First-principles data

Compound; Symmetry; System; Theory; Remark; Density of states within about 0.4 eV of the Fermi level [states/eV per atom]
TiWN2; P3m1, trigonal; -; SCAN; -; 0.558
ordered TiS0.5Te1.5; Pm, monoclinic; -; MS-PBEl; -; 0.410
YRu6As4; P-6m2; Si substituting for As (9-fold site), 1 in 12; r²SCAN; -; 0.546
NbPt2; Immm, orthorhombic; Cd_Pt, substitution level 1/18; optPBE-vdW; -; 0.562
Zr5TiN6; C2/m; Hf substituting for Zr (site 1 of 3), 1 in 15; PBEsol; -; 0.372
Hf6RuAl2; P-62m, hexagonal; neutral v_Hf (13-fold site), periodic cell with 27 atoms; vdW-DF3-opt2; -; 0.978
Ba3Au8Sn3; P-1, triclinic; Al_Sn (5-fold site), substitution level 1/6; PBEsol; -; 0.411
SrMg2Rh2; I4/mmm, tetragonal; Li_Mg, substitution level 1/10; r²SCAN+rVV10; -; 0.581
Au2Ag4In3Sn; Amm2; -; r²SCAN; -; 0.285
Sr2Ag3In6; P31m, trigonal; neutral v_Sr, periodic cell with 33 atoms; r²SCAN+D3(BJ); -; 0.403
A15 Mo3Pt; -; Ga_Mo, substitution level 1/24; PBEsol; -; 0.958
Ag6InGa8; R-3; neutral In-on-Ga antisite (10-fold site), 30-atom cell; PBEsol; doubtful; 0.275